We ran harmonic transition-state theory on rev-vdW-DF2 on the reaction W(N(CH3)2)2* → W(CH3NCH2)(N(CH3)2)* + H* on W(110) (remark: this method missed its lab check on barriers) and found that its log10 of the forward rate constant in s⁻¹ (200 °C) is 4.4, its log10 of the forward rate constant in s⁻¹ (300 °C) is 5.9, its log10 of the forward rate constant in s⁻¹ (400 °C) is 7.0 and its log10 of the backward rate constant in s⁻¹ (300 °C, per site at unit coverages) is -1.3.
When the protolytic elimination of CH3CHCH2 from Co(CH2CHCH2)(CO)3 + HCOOH to form Co(HCOO)(CO)3 in the gas phase is calculated with CCSD(T)//ωB97X-D3(BJ) (remark: the same calculation in ωB97M-V missed its lab check on transition metals' reaction enthalpies; a large T1 diagnostic), the reaction enthalpy at 298 K is 37.3 kJ/mol.
When aqueous [FeF3(OH)(H2O)2]⁻ (distorted octahedral, sextet) is calculated with ωB97M-V/SMD//B3LYP-D4 with no outer waters, the intrinsic atomic orbital charge on Fe is 1.93 e, the mean intrinsic atomic orbital charge per F ligand is -0.79 e, the intrinsic atomic orbital charge on the hydroxide ligand is -0.69 e, the mean intrinsic atomic orbital charge per water ligand is 0.06 e, the intrinsic atomic orbital charge on the most positive H is 0.424 e and the spin population on Fe is 4.32.
We ran LAK on r²SCAN geometries on an In atom (bonded to 6 O; 3.49 Å from the defect) at interstitial H (charge -1; as H on metal; nearest metals Zn at 1.6 Å, Ga at 2.0 Å, Zn at 3.0 Å, Zn at 3.1 Å and In at 3.2 Å) in low-density a-InGaZnO4 (ρ = 5.53 g/cm³) (remark: such values missed their lab check, which had only other elements; a learned potential made the glass; usually not the lowest form at this charge) and found that its quadrupole coupling C_Q of ¹¹⁵In is 222 MHz.
We ran ωB97M-V//ωB97X-D3(BJ) on the gas-phase dissociative ionization e⁻ + Ti(NMe2)2(OH) → Ti(NMe2)2 + OH⁺ + 2 e⁻ (remark: not checked against measurements) and found that its thermochemical threshold energy at 0 K is 18.26 eV.
When the electron-induced dipolar dissociation of gaseous GeF3(OH) into GeF3⁺ and OH⁻ is calculated with B2GP-PLYP-D3(BJ)//ωB97X-D3(BJ) (remark: not checked against measurements), the thermochemical threshold energy at 0 K is 12.77 eV.
When the etch step *Hf + *NH2 + HBr(g) → *Hf-Br + NH3(g) (HBr turning NH2 into NH3) on aminated monoclinic HfO2(001), with 3.8 bridging NH2 and 3.8 bridging OH per nm² (1.06 nm² surface cell) is calculated with ωB97M-V//r²SCAN+rVV10 (remark: not checked against measurements; a better way to the gas may need less; the surface is metastable, as it has a lower form), the desorption energy of the gaseous product is 1.27 eV.
When gaseous TaF3Cl (name: chlorotrifluorotantalum) is calculated with r²SCAN-D4//ωB97X-D3(BJ) (remark: not checked against measurements), the vertical ionization energy is 8.58 eV, the adiabatic ionization energy is 7.40 eV, the vertical electron affinity is 0.85 eV, the adiabatic electron affinity is 1.69 eV and the anion vertical detachment energy is 2.39 eV.
We ran r²SCAN+rVV10 on the band of the Ge-Si stretch of SiH2 bonded to Ge and Si (one mode per cell) at the reacting site after the step Si2H6(g) → Si2H5* + H* (at neighbouring atoms of two dimers in one row (bare Ge and bare Ge)) on germanium (001) (clean, 2x1 reconstruction) (cell area 2.6 nm²) (remark: the product may have lower forms) and found that its mean length of the stretching bonds is 2.379 Å, its Cartesian force constant between the bond's two atoms (along the bond) is 8.2 eV/Å² and its share of the named motion in the band is 76 %.
We ran r²SCAN+rVV10 with HSE06 band edges on Mo_B in hexagonal BN and found that its highest stable charge is 2 e.
When an isolated pair of neutral Ni and Cu atoms (lowest electronic state found, relative to the separate atoms) is calculated with scalar-relativistic CCSD(T) (remark: not checked against measurements), the interaction energy (0.8 Å apart) is 230.3 eV, the interaction energy (0.9 Å apart) is 138.8 eV, the interaction energy (1 Å apart) is 83.16 eV, the interaction energy (1.1 Å apart) is 50.10 eV, the interaction energy (1.3 Å apart) is 18.18 eV and the interaction energy (1.4 Å apart) is 10.57 eV.
When the reaction CuI* + Si* → Cu* + SiI* on Cu(111) is calculated with optB88-vdW//rev-vdW-DF2 (remark: this method puts whole depositions too far uphill), the reaction energy (each species adsorbed separately) is 0.31 eV.
When a V_Ca-H_i pair in cubic CaF2 (calcium fluoride) (space group #225) (lowest-energy configuration for each charge state) is calculated with r2SCAN (remark: not checked against measurements), the relaxation volume (charge 0) is 3.7 Å³.
When the reaction [C6H6N]* + Ru(EtCp)2 → EtCp* + [C6H6N]Ru(EtCp) (Ru(EtCp)2 = bis(ethylcyclopentadienyl)ruthenium) at a full inhibitor layer of aniline (bound by aniline + OH* → C6H6N* + H2O; 4.5 per nm²) on a-Al2O3 slab with 7.2 surface OH per nm² (1.11 nm² supercell) is calculated with HSE06-D3(BJ)//r²SCAN+rVV10 (remark: not checked against measurements; a surface atom is drawn up, over an unknown barrier; an inhibitor lifts off the surface, over an unknown barrier; from a constrained structure, not a true saddle; one patch of a glass that a learned potential made; the slab has a lower form), the transition-state energy (relative to the separated reactants) is 5.51 eV and the activation barrier (from the adsorbed state) is 6.24 eV.
When the dissociation step *MoO2(CH3)Cl → *MoO2Cl + *CH3 on the (110) facet of Mo is calculated with RPBE//rev-vdW-DF2 (remark: the barrier may be too low, as DFT didn't follow the whole path), the activation barrier from the adsorbed reactant is 0.42 eV.
We ran r²SCAN + T-matrix and Boltzmann transport on Sn on Mg's site in MgO (space group Fm-3m) (charge +2, no free-carrier scattering, 1e20 defects/cm³) (remark: this method missed its lab check on dopants that give free carriers; the defect's scattering is probably a little low) and found that its mean phonon-defect scattering rate (2 THz) is 1.5 ns⁻¹, its mean phonon-defect scattering rate (3 THz) is 11 ns⁻¹, its mean phonon-defect scattering rate (4 THz) is 71 ns⁻¹, its mean phonon-defect scattering rate (6 THz) is 180 ns⁻¹, its mean phonon-defect scattering rate (8 THz) is 89 ns⁻¹ and its mean phonon-defect scattering rate (12 THz) is 190 ns⁻¹.
When an Sb atom occupying an Ti site in amorphous Ti42C17N41 (unweighted average over sites) is calculated with PBEsol on r²SCAN geometries (remark: not checked against measurements; a learned potential made the glass; other atoms move most in some hops; sites were chosen for an easy hop of the host's atom), the barrier to hop into a neighbouring Ti vacancy is 0.86 eV.
When Ce_Si in diamond cubic Si (space group #227) is calculated with DD-RSH-CAM (remark: not converged with the cell's size; a charge may not be stable; unreliable, as a larger cell changes the relaxation energy greatly; not checked against measurements), the mean phonon energy (hole capture at charge 0) is 29 meV.
We ran RPBE on rescaled rev-vdW-DF2 geometries on substitutional W at a top-layer Si site of the Si-terminated TaSi2(10-12) surface (remark: the same calculation in rev-vdW-DF2 missed its lab check on pure metals) and found that its substitution energy (W taken from solid W, Si returned to solid Si) is 2.93 eV and its segregation energy (from the like site 4.2 Å deep, negative if this site is favored) is 0.66 eV.
We ran r2SCAN on an O_N-V_N pair in alpha-GaN (lowest-energy configuration for each charge state) (remark: not checked against measurements) and found that its transition level above valence band (+1/0) is 2.00 eV, its pressure coefficient of the transition level's height above the valence band (+1/0) is -4 meV/GPa and its pressure coefficient of the transition level's depth below the conduction band (+1/0) is 40 meV/GPa.
We ran r²SCAN-D4//ωB97X-D3(BJ) on the gas-phase dissociative ionization e⁻ + SnMe2Br → SnMe2 + Br⁺ + 2 e⁻ (remark: not checked against measurements) and found that its thermochemical threshold energy at 0 K is 14.49 eV.
When MoOCl4 adsorbed on the clean Cu2O(111) surface (coverage 0.81 × 10¹⁴ cm⁻², molecular state) is calculated with rev-vdW-DF2//r²SCAN+rVV10 (remark: not checked against measurements; partly dissociated, with a bond stretched by over 18%; the gap nearly closes, so it's sensitive to the cell and method; distant slab atoms move, so it may depend on the cell's size; the surface is metastable, as it has a lower form; at best metastable, as a reacted form is lower in r2SCAN+rVV10), the adsorption energy (negative if bound) is -3.04 eV.
We ran rev-vdW-DF2 on an adlayer of CH3 on Si-terminated IrSi(011) (axes b < a < c) (1.57 nm² cell) (remark: a forced packing, past saturation) and found that its work function (11.4 per nm²) is 4.11 eV, its mean Bader charge per adsorbate (11.4 per nm²) is -0.38 e, its work function (12.1 per nm²) is 4.09 eV and its mean Bader charge per adsorbate (12.1 per nm²) is -0.37 e.
When a surface Ni atom (bonded to 4 Si, and to Si of the adsorbate; level with the adsorbate-free surface's top heavy atom) beside reacted Si2Cl6 (split into Cl4Si2 (on Ni and Si) and 2 × Cl (on Si)) on pristine (010) facet of Pnma NiSi (smallest lattice constant b) (adsorption density 0.89 nm⁻²) is calculated with RPBE ΔSCF on r²SCAN+rVV10 geometries (remark: its lab check passed, but had no case like this; the thin slab distorts; the surface is metastable, as it has a lower form; its calibration, in a metal, may not carry over; other products may be lower), the core-level Ni 2p3/2 binding energy (from the Fermi level, calibrated to one measured line) is 853.66 eV.
We ran HSE06 on r²SCAN geometries on an O atom (bonded to 3 In and 1 Zn; 3.69 Å from the defect) at an O vacancy (charge +2; the missing O was bonded to 2 In and 2 Zn; nearest metals In at 2.2 Å, In at 2.3 Å, Zn at 2.4 Å, Zn at 2.8 Å and Zn at 3.0 Å) in amorphous In-Ga-Zn oxide (In:Ga:Zn = 3:1:1) (remark: such values missed their lab check; a learned potential made the glass) and found that its quadrupole coupling C_Q of ¹⁷O is -2.31 MHz.
When an In atom (bonded to 3 Cl, and to N of the surface) of intact adsorbed InCl3 on NH2/NH-terminated β-Si3N4(0001) with 6.0 NH2 nm⁻² and 6.0 NH nm⁻² (adsorption density 0.67 nm⁻²) is calculated with r²SCAN on r²SCAN+rVV10 geometries, the Bader charge of In (ground state) is 1.65 e, the Bader charge of In (with the core hole, counting its charge) is 2.02 e and the adsorbate's gain of Bader electrons with the core hole (which overstates the charge transfer) is 0.19.
When an H atom (of a hydroxyl; nearest O at 0.968 and 2.60 Å; its O has Ga at 1.91 Å (which has 4 O), Zn at 2.00 Å (4 O)) at interstitial H (charge +1; as a hydroxyl; nearest metals Ga at 2.4 Å, Zn at 2.5 Å, Ga at 3.2 Å, In at 3.3 Å and In at 3.6 Å) in amorphous phase of In-Ga-Zn-O with 1:1:2 cation stoichiometry is calculated with r2SCAN (remark: such values missed their lab check, which had only other elements; a learned potential made the glass), the quadrupole coupling C_Q of ²H is 0.296 MHz and the field-gradient asymmetry η is 0.06.
We ran r²SCAN+rVV10 on polar orthorhombic (Pca21) ZrO2 with Ca on 9.38% of the cation sites and compensating vacancies on 4.69% of the O sites (zero pressure, single Zr29Ca3O61 SQS realization, uniform (no nucleation or domain walls) switching via Pbcm with through-plane O displacement past the cations) (remark: the polar phase is strongly distorted; includes an atom's hop to another site) and found that its mean travel of the anions relative to the cations is 0.818 Å and its effective charge of an anion over its travel is -1.98 e.
When ZrB2 (space group P6/mmm) (AlB2-type structure, in shear on (11-22) along [-1-123], other stresses relaxed) is calculated with r2SCAN, the distance between the Zr-B neighbours that the load stretches most (at 17.5% shear strain) is 2.669 Å, the distance between the Zr-B neighbours that the load stretches most (at 21% shear strain) is 2.710 Å, the distance between the Zr-B neighbours that the load stretches most (at 24.5% shear strain) is 2.753 Å, the distance between the Zr-B neighbours that the load stretches most (at 28% shear strain) is 2.802 Å, the distance between the Zr-B neighbours that the load stretches most (at 31.5% shear strain) is 2.852 Å and the distance between the Zr-B neighbours that the load stretches most (at 35% shear strain) is 2.907 Å.
We ran r2SCAN on ZrO2, tetragonal, S.G. P42/nmc, cation sites 9.38% Sc and 9.38% V (zero external stress, random alloy modelled by one Zr26Sc3V3O64 SQS) (remark: not checked against measurements) and found that its shortest edge of the pseudocubic cell is 5.059 Å, its middle edge of the pseudocubic cell is 5.104 Å and its longest edge of the pseudocubic cell is 5.230 Å.
We ran r²SCAN+rVV10 on a surface O atom (bonded to Si, and to Hf of the adsorbate; 0.4 Å below the adsorbate-free surface's top heavy atom) beside the adsorbed product of the step O-Hf(NEtMe)3* + O3 → O-Hf(NEtMe)2(NMeCHMe-OOOH)* (earlier: Hf(NEtMe)4 binds at O-H and loses NEtMe as HNEtMe) on α-cristobalite SiO2(101) with 4.9 single silanols per nm² (coverage 0.61 per nm²) (remark: the product may have lower forms) and found that its bond length O-Si is 1.60 Å and its bond length O-Hf (to the adsorbate) is 2.01 Å.
When a Zn atom (bonded to 3 O at 1.91 to 1.97 Å) in amorphous ternary oxide containing indium and zinc in a mole ratio of 1 to 5 (sample 2, generated by quenching, no defect introduced) is calculated with r²SCAN with semicore states (remark: such values missed their lab check; a learned potential made the glass), the quadrupole coupling C_Q of ⁶⁷Zn is 46.5 MHz.